DFT (PBEsol) run on rhombohedral In3Sn3Se8 (R-3m, #166), tellurium-on-selenium substitution (Te(Se)) (next to 1 In and 3 Sn), 1 out of 16 finished: electronic density of states near the Fermi level (within about 0.4 eV) = 0.401 states/eV per atom
r2SCAN meta-GGA run on tetragonal ScPd2Ni (P4/mmm, #123), neutral palladium-site vacancy (V(Pd)), 32-site supercell, all Δμ = 0 relative to the elemental phases (remark: doubtful) finished: defect formation enthalpy ΔHf = 2.00 eV
vdW-DF-C09 run on trigonal Sc3Cu3SiGe2 (P31m, #157), gold-on-copper substitution (Au(Cu)), 1 out of 9 finished: electronic density of states near the Fermi level (within about 0.4 eV) = 0.246 states/eV per atom
DFT-LDA run on tetragonal Ta3Mo2Fe(101) surface (P4/mmm, #123), d_slab = 9.0 Å (remark: doubtful: it includes the strain energy of another functional's geometry) finished: E_surf = 3.56 J/m²